Computed values

Crystal & Symmetry & Method & Computed bandgap [eV] \\
\hline
GaAl2As3 & P3m1 & HSE06 & 2.0 \\